First-principles data

## NbCoB [Pnma, no. 62]
r2SCAN results
ρλ product along the least favorable axis: 14.0 ×10⁻¹⁶ Ω m²
degree of spin polarization of the current: -14 %

## Y8As3PS3 [R-3m]
r2SCAN results
ρλ product along the least favorable axis: 29.5 ×10⁻¹⁶ Ω m²

## Mo$_2$Co$_3$Ga [P6$_3$/mmc, no. 194]
r2SCAN results
ρλ product along the least favorable axis: 15.5 ×10⁻¹⁶ Ω m²
degree of spin polarization of the current: -23 %

## AgGa$_4$Al$_5$ [C2/m, no. 12]
r2SCAN results
ρλ product along the least favorable axis: 10.4 ×10⁻¹⁶ Ω m²

## MgZnGe [Pnma, no. 62]
r2SCAN results
ρλ product along the least favorable axis: 36.8 ×10⁻¹⁶ Ω m²

## CaSnP [P4/nmm, no. 129]
r2SCAN+rVV10 results
ρλ product along the least favorable axis: 82.2 ×10⁻¹⁶ Ω m²

## ZrCu$_4$Ge$_2$ [P4$_2$/mnm, no. 136]
r2SCAN results
ρλ product along the least favorable axis: 17.6 ×10⁻¹⁶ Ω m²

## Sc$_5$Ru$_4$Zn [P4/mmm, no. 123]
r2SCAN results
ρλ product along the least favorable axis: 11.7 ×10⁻¹⁶ Ω m²

## CrMn$_2$Co [P4/mmm, no. 123]
r2SCAN results
ρλ product along the least favorable axis: 70.7 ×10⁻¹⁶ Ω m²
degree of spin polarization of the current: 85 %

## BaRh$_2$Ge$_2$ [I4/mmm, no. 139]
r2SCAN results
ρλ product along the least favorable axis: 36.4 ×10⁻¹⁶ Ω m²

## TiMnGa$_4$ [P4/mmm, no. 123]
r2SCAN results
ρλ product along the least favorable axis: 105 ×10⁻¹⁶ Ω m²

## SrScGa$_4$ [P6/mmm, no. 191]
r2SCAN results
ρλ product along the least favorable axis: 106 ×10⁻¹⁶ Ω m²